HSE06-D3(BJ)//r2SCAN+rVV10 run on amorphous HfO₂ with 6.7 OH per 100 Å² of surface, reaction O-H* + MoO2Cl2 → O-MoO2Cl* + HCl at a full inhibitor layer of aniline (bound by aniline + OH* → C6H6N* + H2O; 4.2 per nm²), 1.19 nm² cell (remark: not checked against measurements; one patch of a glass that a learned potential made) finished: reaction energy from the separated reactants to the separated products = 0.14 eV
r2SCAN+rVV10 run on a-Si₃N₄ with 4.3 NH₂/nm² and 4.3 NH/nm², reaction N-H* + HfCp2Me2 → N-Hf(C5H5)2Me* + CH4 (HfCp2Me2 = bis(cyclopentadienyl)dimethylhafnium) at a full inhibitor layer of acetic acid (bound by AcOH + NH2* → C2H3O2* + NH3; 4.3 per nm²), 1.16 nm² cell (remark: not checked against measurements; its edge-sharing tetrahedra may be unusually reactive; one patch of a glass that a learned potential made; the slab has a lower form) finished: reaction energy to the adsorbed products, relative to the separated reactants = 0.71 eV, reaction energy from the separated reactants to the separated products = -0.53 eV
r2SCAN+rVV10 run on 2×1-reconstructed Si(100) with both atoms of each dimer terminated by one Cl apiece, reaction Ge2H6 → GeH2(GeH3)* + H* (opening one of the surface's Si-Si bonds), 1.18 nm² cell (remark: not checked against measurements) finished: reaction energy to the adsorbed products, relative to the separated reactants = 0.52 eV
rev-vdW-DF2//r2SCAN+rVV10 run on clean TiN(100), reaction [C2H5O]* + Mo(PhEt)2 → [C2H5O]Mo(PhEt)* + PhEt (Mo(PhEt)2 = bis(ethylbenzene)molybdenum) at a full inhibitor layer of ethanol (bound by EtOH → C2H5O* + ½ H2; 6.7 per nm²), less one molecule per cell,, 1.78 nm² cell (remark: not checked against measurements; the separated products may be too high) finished: reaction energy from the separated reactants to the separated products = 1.66 eV
r2SCAN+rVV10//rev-vdW-DF2 run on the reaction HN(CH3)2* → N(CH3)2* + H* on Si-terminated PtSi(011) (axes b < a < c) (remark: not checked against measurements) finished: reaction energy with each species adsorbed separately = -0.50 eV
ωB97M-V//r2SCAN+rVV10 run on amorphous Al2O3 with 7.2 OH per nm², reaction O-H* + SiMe2(C2H4CF3)(NMe2) → O-SiMe2(C2H4CF3)* + HNMe2 (SiMe2(C2H4CF3)(NMe2) = (dimethylamino)dimethyl(3,3,3-trifluoropropyl)silane), 1.11 nm² cell (remark: not checked against measurements; one patch of a glass that a learned potential made; the gaseous product is hardly bound there; the slab has a lower form) finished: reaction energy to the adsorbed products, relative to the separated reactants = -0.74 eV
RPBE//rev-vdW-DF2 run on dissociation of adsorbed CH₃C(CH)CH₂ into adsorbed CH₃C(CH)CH and H on the Al/Sc-terminated Al₃Sc(111) surface (remark: not checked against measurements) finished: reaction energy with each species adsorbed separately = -0.33 eV
RPBE//rev-vdW-DF2 run on Cl loss from SiClOC(CH₃)(CHC(CH₃)(O))* to give SiOC(CH₃)(CHC(CH₃)(O))* + Cl* on RhSi(011) (MnP-type, Si-terminated, axis convention b < a < c) (remark: not checked against measurements) finished: reaction energy with each species adsorbed separately = 0.32 eV
optB88-vdW//rev-vdW-DF2 run on the reaction CCHCHCCC* → CCHCHCC* + C* on Ru(10-11) (remark: not checked against measurements) finished: reaction energy with each species adsorbed separately = -0.30 eV
HSE06-D3(BJ)//r2SCAN+rVV10 run on amorphous Ta₂O₅ with 4.7 OH per 100 Å² of surface, reaction O-H* + MoCl5 → O-MoCl4* + HCl at a full inhibitor layer of bis(dimethylamino)dimethylsilane (bound by SiMe2(NMe2)2 + H* → SiC4H12N* + C2H7N; 3.1 per nm²), less one molecule per cell,, 1.27 nm² cell (remark: not checked against measurements; its electronic state is in doubt; one patch of a glass that a learned potential made; other bonds change too; the slab has a lower form) finished: reaction energy from the separated reactants to the separated products = -0.90 eV
rev-vdW-DF2 run on the reaction AlF2I* → AlFI* + F* on Al/Ni-terminated NiAl(110) (remark: this method puts whole depositions too far uphill; a bond is so stretched that an adsorbate may be little more than its pieces) finished: reaction energy with each species adsorbed separately = 0.80 eV
RPBE//rev-vdW-DF2 run on CCHCHCHC(C)CC* dissociation into CCHCHCHCC* and C2* on Mo(321) (remark: not checked against measurements) finished: reaction energy with each species adsorbed separately = -0.87 eV
optB88-vdW//rev-vdW-DF2 run on surface decomposition of SiBr₃I* to SiBr₃* + I* on the Si termination of tetragonal-phase MoSi₂(112) (remark: not checked against measurements; an adsorbate has partly split) finished: reaction energy with each species adsorbed separately = -1.23 eV
ωB97M-V//r2SCAN+rVV10 run on methylated amorphous SiO2 (a model of SiOCH), with 2.8 Si-CH3 and 1.4 OH per nm², reaction benzaldehyde → C7H6O(CH3)* (in which the surface's Si-C bond parts, with what it took from the surface in brackets), 1.45 nm² cell (remark: not checked against measurements; one patch of a glass that a learned potential made; the slab may have a lower form) finished: reaction energy to the adsorbed products, relative to the separated reactants = -1.80 eV
rev-vdW-DF2 run on AlClF* → AlCl* + F* on the Al-terminated Al₃Ta(110) surface (remark: this method puts whole depositions too far uphill) finished: reaction energy with each species adsorbed separately = 0.66 eV
RPBE//rev-vdW-DF2 run on reaction of adsorbed Al(CH₃)₃Cl with adsorbed Rh(PF₃)₂ to form adsorbed Rh(CH₃)(PF₃)₂ and Al(CH₃)₂Cl on Rh(111) (remark: this method puts whole depositions too far uphill; a pose with a barely broken bond is lower) finished: reaction energy with each species adsorbed separately = -0.65 eV